r2SCAN predicts that H at an interstitial site in amorphous In-W oxide (In:W = 5:1 at. ratio) (charge state +1, H forms a hydroxyl on an O with three In neighbours (2.13, 2.34, 2.40 Å), nearest other O 1.64 Å from H) (remark: a learned potential made the glass; this method's wavenumbers just missed their lab check) has an ω(O-H), harmonic stretch of 3065 1/cm, an oxygen–hydrogen bond length of 0.998 Å and a H Bader charge of 0.62 e.
r2SCAN gives H at an interstitial site in amorphous In-Ti oxide (In:Ti = 5:1 at. ratio) (charge state -1, H forms a hydroxyl on an O with three In neighbours (2.25, 2.29, 2.57 Å), nearest other O 2.07 Å from H) (remark: a learned potential made the glass; this method's wavenumbers just missed their lab check) an ω(O-H), harmonic stretch of 3511 1/cm, an oxygen–hydrogen bond length of 0.977 Å and a H Bader charge of 0.57 e.